DFT results

amorphous InGaZnO4 of low density (5.24 g/cm³), O atom (neighbours Ga at 1.89 Å (which has 4 O), Zn at 2.05 Å (4 O), In at 2.15 Å (5 O), In at 2.33 Å (4 O); 3.13 Å from the defect) at an O vacancy (charge +1; the missing O was bonded to 2 In and 2 Zn; nearest metals In at 1.8 Å, In at 2.1 Å, Zn at 2.2 Å, Zn at 2.3 Å and Ga at 3.4 Å) | LAK on r2SCAN geometries (remark: not checked against measurements; a learned potential made the glass; this form is never the stable one in HSE06) | ¹⁷O a_iso -40.1 MHz | principal ¹⁷O hyperfine coupling constant of smallest magnitude -30.8 MHz | intermediate-magnitude principal value of the ¹⁷O hyperfine tensor -31.1 MHz | largest-magnitude principal value of the ¹⁷O hyperfine tensor -58.4 MHz
clean Ru(0001), reaction [C6H17N2Si]* + Hf(MeCp)2Me(OMe) → Me* + [C6H17N2Si]Hf(MeCp)2(OMe)* (Hf(MeCp)2Me(OMe) = methoxo(methyl)bis(methylcyclopentadienyl)hafnium) at a full inhibitor layer of bis(dimethylamino)dimethylsilane (bound by SiMe2(NMe2)2 → SiC6H17N2* + ½ H2; 1.9 per nm²), slab cell with a surface area of 1.57 nm² | r2SCAN+rVV10 (remark: an unconfirmed saddle) | transition-state Bader charge of the reacting Ru atom 0.06 e | transition-state Bader charge of the reacting N atom -1.43 e | transition-state Bader charge of the reacting Hf atom 2.30 e | transition-state Bader charge of the reacting C atom -0.46 e
F2 adsorbed on hydroxylated monoclinic HfO2(-111), with 2.3 terminal OH, 2.3 bridging OH and 2.3 H2O per nm², coverage 0.76 per nm², reacted: split into 2 × F (on Hf), 1 F-F bond opened | rev-vdW-DF2//r2SCAN+rVV10 (remark: not checked against measurements; other products may be lower) | adsorption energy of the reacted state relative to the gas-phase molecule (negative if exothermic) -3.65 eV
gaseous As(SiMe3)Cl2⁺, doublet, cation of: dichloro(trimethylsilyl)arsine | ωB97X-D3(BJ) | zero-point vibrational energy 3.128 eV
Ru 2-atom cluster on dimerized Si(100)-(2×1) carrying a single Cl on every dimer atom, lowest-energy motif found, surface reactions not excluded | DFT-PBEsol (remark: the same calculation in r2SCAN+rVV10 missed its lab check; an atom lies within the surface; may include a change of the surface itself; includes the cost of raising sunken adatoms to the surface; it reacts with the surface, and a lower structure may well be missing) | energy gain per atom on clustering of isolated adatoms (positive if clustering is favorable) 0.40 eV
layered hexagonal AlN alloyed with Nd (25% of the cation sublattice), flat layers imposed, relaxed lattice parameters and positions (zero stress), one Al36Nd12N48 SQS, no configurational averaging | DFT (r2SCAN) (remark: not checked against measurements) | relative energy with respect to the wurtzite phase 324.2 meV per formula unit
low-density a-SiO2, reaction Si-O + H2O → Si-OH + H-O of one molecule with one Si-O bond, attack at the Si of one SiO4 unit, 1.63 Å bond taken as typical, leaving O shared by 2 Si with a bridging angle of 136° | PBE0-D3(BJ) on r2SCAN+rVV10 geometries (remark: the same calculation in r2SCAN+rVV10 missed its lab check on reaction energies; the glass is a bond-switching model) | ΔE_rxn (vs. free molecule + empty glass, negative = favourable) 0.39 eV
Ru in place of one Ti atom 0.6 Å below the Si/Ti-terminated C54-TiSi2(131) surface, axes a < b < c | BEEF-vdW on rescaled rev-vdW-DF2 geometries (remark: the same calculation in rev-vdW-DF2 missed its lab check on pure metals) | reaction energy ΔE for host + Ru(s) → Ru-substituted host + Ti(s) -0.32 eV | ΔE_seg (this site minus the equivalent site at 4.6 Å depth) -0.55 eV
clean Mo(110), MoCl5 adsorbed on a full inhibitor layer of C6H6 (bound by C6H6 → C6H5* + ½ H2; 2.6 per nm²), slab cell with a surface area of 1.54 nm² | transition-state theory on rev-vdW-DF2//r2SCAN+rVV10 (remark: not checked against measurements; the adsorbed precursor is ionized, so this holds only at about one per cell; with estimated vibrations) | Arrhenius desorption activation energy of the intact molecule at 400 °C 1.30 eV | base-10 logarithm of the rate constant for desorption of the intact molecule in s⁻¹ at 250 °C 4.2 | base-10 logarithm of the rate constant for desorption of the intact molecule in s⁻¹ at 400 °C 7.1 | base-10 logarithm of the rate constant for desorption of the intact molecule in s⁻¹ at 550 °C 8.8
isolated neutral Kr–Au atom pair, lowest state found, referenced to the free atoms | scalar-relativistic LDA (remark: not checked against measurements) | interaction energy at a separation of 0.35 Å 9677.2 eV | interaction energy at a separation of 0.4 Å 6672.7 eV | interaction energy at a separation of 0.45 Å 4701.2 eV | interaction energy at a separation of 0.5 Å 3340.6 eV | interaction energy at a separation of 0.6 Å 1780.0 eV | interaction energy at a separation of 0.7 Å 1028.7 eV
a-Si2N2O (1.7 NH2 nm⁻², 3.4 OH nm⁻², 3.4 NH nm⁻²), etch step (*NH)(*O)SiF2 + HF(g) → (*O)SiF3···*NH2 (HF adding across the Si-N back bond; once the site has reacted with 1 HF), site: Si, initial bonds (Å): F 1.58, F 1.60, O 1.62, N 1.68, cell area (nm²): 1.18 | r2SCAN+rVV10 (remark: its edge-sharing tetrahedra may be unusually reactive; one patch of a glass that a learned potential made; one site of one small amorphous model; the surface is metastable, as it has a lower form) | equilibrium length of the product's new Si-F bond 1.67 Å | equilibrium length of the product's new N-H bond 1.02 Å
4H-SiC [P6_3mc, hexagonal], Ru substituting for Si, 4H phase, neutral defect on the Si h site | DFT-PBEsol (remark: from a small supercell, whose images affect the defect strongly) | Ru–C distance to the 3 nearest C neighbors 1.97 Å | Ru–C bond-stretching stiffness for each of the 3 C atoms closest to Ru 11.2 eV/Å² | separation between ruthenium and its 4th closest neighboring carbon atom 2.00 Å | spring constant along the line from ruthenium to the 4th closest carbon atom 11.7 eV/Å²